DFT (PBEsol) predicts that the (11-20) face of Zn5S2Se2Te (space group R3m) (film 7.9 angstroms in thickness) has a mean nearest-neighbor separation of 2.352 Å, a slab thickness d between the centres of the outermost atoms of 7.107 Å and a shortest interatomic distance d_min of 2.242 Å.
CHGNet 0.3.0 (machine-learned potential) predicts that the (010) face of Ga2AlSbAs2 (space group Imm2) (film 18.8 angstroms in thickness) has a specific surface energy of 0.27 J m⁻².